Simulation summary

compound & system & functional & shortest nonbonded distance from adsorbate O to surface Se [Å] \\
\hline
EtOH adsorbed on a free monolayer of MoSe2 & adsorbed as the whole molecule, 0.66 per square nanometre & r2SCAN+rVV10 & 3.35 \\